Calculated properties

## HfV8W3 (P3m1, no. 156), neutral missing W atom (next to 3 Hf, 12 V and 1 W), 36-atom cell
r²SCAN results
average outward breathing displacement of the defect's nearest neighbours: 0.034 Å
maximum change in position of a host atom: 0.118 Å

## V4W (R-3m, no. 166)
HSE06 results
density of states N(E) averaged over approximately EF ± 0.2 eV: 1.113 states/eV per atom

## InGeS3, two-dimensional crystal
HSE06 results
conduction band minimum below the vacuum level: 4.28 eV

## Zr3AlN2 (P6_3/mmc, no. 194), Hf substituting for Zr (6-fold site), 1 in 24
PBEsol results
substitution energy E_sub: 0.06 eV

## BeCdSn2As4 (I-42m, no. 121)
HSE06 results
theoretical largest gap near EF: 0.638 eV
theoretical energy gap between occupied and unoccupied states: 0.638 eV

## Zn2Cr3O8(100) surface (C2/m, no. 12), 14.2 Å film
HSE06 results
remark: doubtful
theoretical band-gap energy: 1.67 eV

## GaB3N4 (P-43m, no. 215)
HSE06 results
GaN–BN mixing energy (F-43m endmembers as reference): 357.0 meV/atom

## Hf3RuPd2, (110) surface slab, about 9 Å thick, with Rh for the outermost Pd
PBEsol results
density of states N(E) averaged over approximately EF ± 0.2 eV: 0.662 states/eV per atom

## Mg3V2O8 (Cmce, no. 64), W substituting for Mg (site 1 of 2), 1 in 6
WC results
remark: doubtful: differences from other cells or methods may come from unequal k-meshes, smearings or other settings
largest local magnetic moment (spin contribution): 1.269 μB

## Ba4SrCaO6 (C2/m)
SCAN+rVV10 results
remark: doubtful: the cell and its end members may not have kept one structure
Ba2SrO3–Ba2CaO3 mixing energy (Immm endmembers as reference): 2.805 meV/atom

## SrIn5(10-10) surface (P6/mmm, no. 191), 9.0 Å film
PET-OMAD-S (machine-learned potential) results
surface formation energy: 0.61 J m⁻²

## Ru2IrSi3 (P4/mmm, no. 123), neutral missing Ir atom, 24-atom cell, from the pure elements
TPSS results
remark: doubtful: it includes the strain energy of another functional's geometry
formation energy: 0.69 eV

## CuHg2BS4 (I-4, no. 82), Al substituting for Hg (site 1 of 2), 1 in 8
HSE06 results
remark: doubtful: it includes the strain energy of another functional's geometry
substitution energy E_sub: -1.06 eV

## Na2HgBr4 (Cmmm, no. 65), neutral missing Br atom (4-fold site), 28-atom cell, from the pure elements
PBEsol results
formation energy: 2.25 eV

## La2AgGa10 (C2/m, no. 12), Zn substituting for Ga (site 1 of 4), 1 in 40
HSE06 results
substitution energy E_sub: -0.10 eV

## TlSe-type InGaTe2 (I4/mcm, no. 140), Zn substituting for In, 25% Zn
r²SCAN results
theoretical energy gap between occupied and unoccupied states: 0.000 eV